Calculated properties

Within r²SCAN, the chromium titanium telluride CrTiTe2 in P-3m1 is found to have a largest site-resolved magnetic moment of 3.80 Bohr magnetons, a μ_0M_s of 0.00 T, a magnitude of the spin polarisation of the Fermi-level density of states of 0.0 % and a FM stabilisation energy against the most favourable competing order of -6 meV per magnetic atom.